DFT (r2SCAN) run on PtScLa [I4/mmm, tetragonal] finished: ρ = 8.48 g/cm³, formation energy with respect to competing phases = 30 meV per atom, cohesive energy = 5.50 eV atom⁻¹, DOS at the Fermi level = 0.77 per eV per atom
DFT (r2SCAN) run on Pt3U [R-3m, rhombohedral] finished: ρ = 19.13 g/cm³, formation energy with respect to competing phases = -72 meV per atom, cohesive energy = 6.51 eV atom⁻¹, DOS at the Fermi level = 0.95 per eV per atom [experiment: Pt3U (DO19 type, P63/mmc): density = 19.43 g/cm³ (X-ray density, X-ray diffraction)]
r²SCAN+rVV10 run on Tl3SbO3 [P2_1/c, monoclinic] finished: ρ = 8.55 g/cm³, formation energy with respect to competing phases = 2 meV per atom, cohesive energy = 3.65 eV atom⁻¹
DFT-PBE run on IrRu3YLa [P-3m1, trigonal] finished: ρ = 10.79 g/cm³, formation energy with respect to competing phases = 33 meV per atom, cohesive energy = 6.35 eV atom⁻¹, DOS at the Fermi level = 0.92 per eV per atom
DFT (r2SCAN) run on A15 Nb3Pt [Pm-3n] finished: ρ = 11.38 g/cm³, cohesive energy = 6.70 eV atom⁻¹, DOS at the Fermi level = 1.36 per eV per atom [experiment: density = 11.5 g/cm³]
BEEF-vdW run on Ga2Pd6P [P-62m, hexagonal] finished: ρ = 9.78 g/cm³, DOS at the Fermi level = 0.36 per eV per atom
DFT-PBE run on PaOS [P4/nmm, tetragonal] finished: ρ = 9.41 g/cm³, formation energy with respect to competing phases = -74 meV per atom, cohesive energy = 7.05 eV atom⁻¹, DOS at the Fermi level = 1.14 per eV per atom [experiment: density = 9.44 g/cm³ (X-ray)]
DFT (r2SCAN) run on perovskite lanthanum indium oxide finished: ρ = 7.12 g/cm³, formation energy with respect to competing phases = -31 meV per atom, cohesive energy = 5.77 eV atom⁻¹
DFT (r2SCAN) run on delafossite copper tantalum nitride finished: ρ = 9.15 g/cm³, formation energy with respect to competing phases = 149 meV per atom, cohesive energy = 6.06 eV atom⁻¹
DFT (r2SCAN) run on PbOs2Th2 [Cmmm, orthorhombic] finished: ρ = 14.31 g/cm³, cohesive energy = 6.44 eV atom⁻¹, DOS at the Fermi level = 0.868 per eV per atom
DFT (r2SCAN) run on WAlB [Cmcm] finished: ρ = 10.64 g/cm³, formation energy with respect to competing phases = -20 meV per atom, cohesive energy = 6.24 eV atom⁻¹, DOS at the Fermi level = 0.19 per eV per atom
r²SCAN+rVV10 run on CdTi2C [P6_3/mmc, hexagonal] finished: ρ = 6.19 g/cm³, formation energy with respect to competing phases = 15 meV per atom, cohesive energy = 5.36 eV atom⁻¹, DOS at the Fermi level = 0.45 per eV per atom
r²SCAN+rVV10 run on tungstia [Pnma, orthorhombic] finished: ρ = 7.86 g/cm³, formation energy with respect to competing phases = 72 meV per atom, cohesive energy = 6.50 eV atom⁻¹ [experiment: WO3 (P21/c): density = 7.16 g/cm³ (specific gravity), cohesive energy = 2439.8 kJ/mol (atomisation enthalpy at 298 K)]
DFT (r2SCAN) run on Ti2NdRbO6 [P4/mmm, tetragonal] finished: ρ = 4.53 g/cm³, formation energy with respect to competing phases = 46 meV per atom
DFT-PBEsol run on CdNa6S4 [P6_3mc, hexagonal] finished: ρ = 2.54 g/cm³
r²SCAN+rVV10 run on Pt3LaS4 [C2/m, monoclinic] finished: ρ = 9.29 g/cm³, formation energy with respect to competing phases = 332 meV per atom, cohesive energy = 5.15 eV atom⁻¹, DOS at the Fermi level = 0.35 per eV per atom
DFT (r2SCAN) run on Sn4Zr3Ga4O20 [C2/m, monoclinic] finished: ρ = 5.95 g/cm³, cohesive energy = 5.61 eV atom⁻¹
r²SCAN+rVV10 run on indium oxide bromide [Pmmn, orthorhombic] finished: ρ = 5.49 g/cm³, formation energy with respect to competing phases = -2 meV per atom, cohesive energy = 3.84 eV atom⁻¹
DFT (r2SCAN) run on Pd6YCa [P4/mmm, tetragonal] finished: ρ = 9.29 g/cm³, formation energy with respect to competing phases = 25 meV per atom, cohesive energy = 4.55 eV atom⁻¹, DOS at the Fermi level = 0.64 per eV per atom
DFT (r2SCAN) run on PtNaKH6 [F-43m, cubic] finished: ρ = 3.75 g/cm³, formation energy with respect to competing phases = 22 meV per atom, cohesive energy = 2.84 eV atom⁻¹
r²SCAN+rVV10 run on In3RbBr4 [P-1, triclinic] finished: ρ = 4.67 g/cm³, formation energy with respect to competing phases = 28 meV per atom, cohesive energy = 2.87 eV atom⁻¹
r²SCAN+rVV10 run on HgSO4 [I41/amd] finished: ρ = 6.40 g/cm³, cohesive energy = 3.65 eV atom⁻¹ [experiment: HgSO4 (Pmn21): density = 6.5 g/cm³]
DFT (r2SCAN) run on half-Heusler yttrium platinum antimonide finished: ρ = 9.44 g/cm³, formation energy with respect to competing phases = -173 meV per atom, cohesive energy = 5.47 eV atom⁻¹
DFT (r2SCAN) run on CaAl2O7B2 [R-3c, rhombohedral] finished: ρ = 2.41 g/cm³, formation energy with respect to competing phases = 20 meV per atom, cohesive energy = 6.53 eV atom⁻¹